Within r2SCAN+rVV10, a B atom (bonded to 3 Cl) of gaseous boron trichloride (BCl3) (in the isolated-molecule limit) is found to have a B–Cl bond length of 1.74 angstrom.
A B atom (bonded to 3 Cl, and to 3 W of the surface) of intact adsorbed BCl3 on bare W(110) (coverage 0.88 per nm²) was studied in r2SCAN+rVV10 (remark: at best metastable, as a reacted form is lower), where its B–Cl bond length equals 1.89 angstrom, its shortest B(adsorbate)–W(surface) bond length equals 2.38 angstrom, its longest adsorbate–surface B–W bond equals 2.60 angstrom and its vertical distance above the highest heavy atom of the adsorbate-free surface equals 2.0 angstrom.